DFT results

Within strained cells' stresses (r2SCAN), GeO (P212121) is found to have a longitudinal elastic constant supplied to AMSET of 55 GPa.
Within strained cells' stresses (r2SCAN), ThGeO4 (I41/amd) is found to have a longitudinal elastic constant supplied to AMSET of 243 GPa.
LaGeSe3 (P21/c) was studied in strained cells' stresses (r2SCAN+rVV10), where its longitudinal elastic constant supplied to AMSET equals 76 GPa.
Cu2BaGeS4 (P3121) was studied in strained cells' stresses (r2SCAN), where its longitudinal elastic constant supplied to AMSET equals 110 GPa.
Within strained cells' stresses (r2SCAN), Zn2MgSe3 (Cc) is found to have a longitudinal elastic constant supplied to AMSET of 92 GPa.
CaAg2Te2 (P-3m1) was studied in strained cells' stresses (r2SCAN), where its longitudinal elastic constant supplied to AMSET equals 67 GPa.
CdMg2Te3 (Cc) was studied in strained cells' stresses (r2SCAN+rVV10), where its longitudinal elastic constant supplied to AMSET equals 57 GPa.
Zn2AsI (I-42d) was studied in strained cells' stresses (r2SCAN), where its longitudinal elastic constant supplied to AMSET equals 64 GPa.